Calculated properties

Q: What does r2SCAN give for wurtzite GaN with Gd on 33.3% of the cation sites ((0001) film at -2% biaxial strain, one quasi-random Ga32Gd16N48 cell, uniform polarization reversal through the layered hexagonal structure)?
A: The P_s along c (ΔP/2) is 117.0 μC/cm².

Q: What does LDA give for wurtzite Al0.75Sc0.25N with compensating vacancies on 2.08% of the cation sites and compensating vacancies on 2.08% of the N sites (stress-free, one quasi-random Al35Sc12N47 cell, uniform polarization reversal through the layered hexagonal structure)?
A: The P_s along c (ΔP/2) is 102.4 μC/cm².

Task: estimate the LDA result for wurtzite-type Al0.67Sc0.33N with yttrium substituted on 16.7% of the cation sites ((0001) film at +2% biaxial strain, one quasi-random Al24Sc16Y8N48 cell, uniform polarization reversal through the layered hexagonal structure).
Answer: P_s along c (ΔP/2) 63.4 μC/cm²

Task: estimate the LDA result for wurtzite Zn0.67Mg0.33O with Ga on 4.17% of the cation sites and compensating vacancies on 2.08% of the cation sites (stress-free, one quasi-random Zn29Mg16Ga2O48 cell, uniform polarization reversal through the layered hexagonal structure).
Answer: P_s along c (ΔP/2) 83.5 μC/cm²